DFT results

DFT-r2SCAN predicts that Mg4In4Ge (Cm) has a mean Ge-site bond distance (CN = 12) of 3.206 angstrom.